First-principles data

Ta₅Nb₆Pd (Immm), (001) surface plane, film thickness 6.9 Å / DFT-HSE06 (remark: doubtful: it includes the strain energy of another functional's geometry) / E_surf: 2.9 J m⁻²
LaAu5Ga2Sn (P4/mmm), neutral Sn vacancy, 36-atom cell / mBEEF / electronic DOS in a window of about ±0.4 eV centered on the Fermi energy: 0.368 states/eV per atom